| compound | system | functional | remark | ΔE_ZPE, adsorbed reactant to TS [eV] | ZPE(TS) − ZPE(separated reactants) [eV] | ΔZPE for reactant adsorption [eV] | ΔZPE of reaction, from isolated reactants to product [eV] |
|---|---|---|---|---|---|---|---|
| a-SiO2 (4.1 OH/nm²) | etch step (*O)2Si(OH)2 + H2O(g) → (*O)Si(OH)3 + *OH (H2O breaking the Si-O back bond; once the site has reacted with 1 H2O), Si center with Si-O distances of 1.61, 1.63, 1.63 and 1.63 Å before reaction, 1.63 Å bond cleaved, 1.45 nm² simulation cell | r²SCAN+rVV10 | one patch of a glass that a learned potential made; one site of one small amorphous model; the surface is metastable, as it has a lower form | -0.06 | 0.05 | 0.11 | 0.07 |